Formula & Space group & System & Method & Remark & Substitution energy [eV] \\
\hline
Cd2SSe3Zn2 & No. 38 & Te(Se) (site 2 of 2), 1/12 substitution & PET-OMat-S (machine-learned potential) & - & 0.55 \\
Heusler Co2GeMn & - & In(Mn), 1/8 substitution & GGA-PBEsol & - & 1.69 \\
AlAs3In4Sb2 & No. 1 & Pb(In) (site 2 of 4), 1/12 substitution & GGA-PBEsol & doubtful & 0.96 \\
chalcopyrite As2SnZn & No. 122 & Pt(Sn), 1/8 substitution & vdW-DF3-opt2 & doubtful: it includes the strain energy of another functional's geometry & 0.93 \\
AgAlCd2Te4 & No. 121 & Bi(Te), 1/16 substitution & HSE & doubtful: it includes the strain energy of another functional's geometry & 2.06 \\
Al2BaGe2La & No. 164 & Ni(Al), 1/8 substitution & HSE & doubtful: it includes the strain energy of another functional's geometry & -0.43 \\
La2Pt3HfGe4 & C222 & As substituting for Ge (site 1 of 3), 1 in 12 & optB88-vdW & doubtful: it includes the strain energy of another functional's geometry & 0.15 \\
CdSe2Sn & No. 123 & Sb(Cd), 1/8 substitution & GGA-PBEsol & - & 0.99 \\
CLu3Tl & No. 221 & La(Lu), 1/24 substitution & r²SCAN & - & 1.03 \\
CsCl-type AlPd & - & Nb(Al), 1/16 substitution & LDA & doubtful: it includes the strain energy of another functional's geometry & 2.41 \\
Co4CuNi & No. 174 & Zn(Cu), 1/6 substitution & r²SCAN & doubtful: it includes the strain energy of another functional's geometry & -0.22 \\
tetragonal H6NO4P & - & Sb(P), 1/4 substitution & rSCAN & doubtful: it includes the strain energy of another functional's geometry & 5.06 \\
CuHf3 & No. 123 & Zn(Cu), 1/8 substitution & LDA & doubtful: it includes the strain energy of another functional's geometry & 0.05 \\
MgO3Si post-perovskite & - & Ir(Mg), 1/6 substitution & PET-OMat-S (machine-learned potential) & - & 8.43 \\
Ge4Se2Sn3Te5 & No. 8 & Ga(Sn) (site 2 of 3), 1/9 substitution & HSE & doubtful: it includes the strain energy of another functional's geometry & -0.05 \\
Pd20Te7 & No. 148 & Mo(Pd) (site 1 of 4), 1/20 substitution & LDA & doubtful: it includes the strain energy of another functional's geometry & 1.53 \\
stannite-type Cu2HgSiTe4 & - & Pt(Si), 1/5 substitution & r²SCAN & - & 0.46 \\
Ge2Hf3 & No. 127 & Pt(Ge), 1/12 substitution & vdW-DF-cx & doubtful: it includes the strain energy of another functional's geometry & 0.09 \\
galena (PbS) & Fm-3m & Ag substituting for Pb, 1 in 16 & HSE & doubtful: it includes the strain energy of another functional's geometry & 1.79 \\
C2SbSc3 & No. 194 & Nb(Sc) (3-fold site), 1/18 substitution & GGA-PBEsol & doubtful: the cells may differ in a second way, such as a distortion that only some of them made, so their differences needn't come from the stated change & -1.18 \\
VSe & Cmcm & Fe substituting for V, 1 in 16 & PET-OMat-S (machine-learned potential) & doubtful & 0.91 \\
ordered Sn0.125Ge0.75Si0.125 & No. 82 & Al(Ge) (site 2 of 3), 1/24 substitution & HSE & doubtful: the cell isn't fully relaxed & 0.54 \\
KNa2O3PS & No. 8 & Sb(S), 1/4 substitution & SevenNet-0+D3(BJ) (machine-learned potential) & - & 2.99 \\
Hf3PtS8 & No. 12 & Bi(S) (site 3 of 4), 1/24 substitution & r2SCAN+D3(BJ) & - & 2.61 \\
Ca2IrLa2 & No. 10 & Rh(Ir), 1/6 substitution & r2SCAN+SOC & doubtful: it includes the strain energy of another functional's geometry & 0.13 \\
Pd5InGe & P4/mmm & Ag substituting for Pd (12-fold site), 1 in 20 & r²SCAN & - & 0.31 \\
GeNiPd & No. 129 & Mg(Ni), 1/8 substitution & r²SCAN & - & 1.49 \\
MgO3Zn2 & No. 20 & Al(Mg), 1/8 substitution & r2SCAN+D3(BJ) & - & -0.31 \\
Zr2Ti2GeSi & P4mm & In substituting for Si, 1 in 4 & PET-MAD-S 1.6 (machine-learned potential) & - & 1.84 \\
D022 Al3Nb & No. 139 & Bi(Nb), 1/9 substitution & optB88-vdW & doubtful: it includes the strain energy of another functional's geometry & 5.51 \\
Ru5Sn7 & No. 107 & In(Sn) (site 3 of 3), 1/21 substitution & HSE & doubtful: it includes the strain energy of another functional's geometry & 0.33 \\
Al2CNb3 & No. 213 & F(C), 1/4 substitution & HSE & - & -0.09 \\